compound; symmetry; system; functional; remark; highest Γ-point phonon frequency [cm-1]
Cu2Ga2Se3S; C2; at 4 GPa; DFT-LDA; without LO-TO splitting; 361
L12 AuPd₃; -; -; hybrid DFT (HSE06); without LO-TO splitting; 200
iron cobalt silicide Fe₂Co₃Si; P3̄m1; -; DFT (r2SCAN); without LO-TO splitting; 329
Ta-V-Ti-Ga compound TaVTi₄Ga₂; I4/mmm; -1% (001) biaxial strain; DFT (PBEsol); without LO-TO splitting; 279
GeSn; Pmma; -; DFT (r2SCAN); without LO-TO splitting; 240
potassium scandium niobium oxide KSc₂NbO₆; C2/m; -; DFT (PBEsol); without LO-TO splitting; 791
Zr2MoAu; Fm-3m; -; PET-OMat-S (machine-learned potential); without LO-TO splitting; 187
Al₃As₃GaSb; Cm; -0.5% (100) biaxial strain; GFN1-xTB (tight binding); without LO-TO splitting; 363
In₃SbTe₄Zn; P1; using the ZnIn₃AsTe₄ cell parameters; DFT (r2SCAN); without LO-TO splitting; 196
Gd3ScO; Pm-3m; -; DFT (r2SCAN); "not the ground state; without LO-TO splitting"; 264
Rh-Pt-Ga compound RhPt₂Ga₂; P3̄m1; -; hybrid DFT (HSE06); without LO-TO splitting; 230
Cu2ZnSnSeTe3; Cm; +2% biaxial strain in the (001) plane; DFT (PBEsol); without LO-TO splitting; 196
Ti4ZnInN2; P-6m2; -; SevenNet-0 (machine-learned potential); without LO-TO splitting; 509
gallium aluminum nitride Ga₂AlN₃; I4̄m2; -2.25% (110) biaxial strain; DFT (PBEsol); without LO-TO splitting; 746
Pb2Mg2S3Se; R-3m; -; DFT (r2SCAN); without LO-TO splitting; 328
As₅BGa₂In₂; I4̄m2; -; DFT (PBEsol); without LO-TO splitting; 515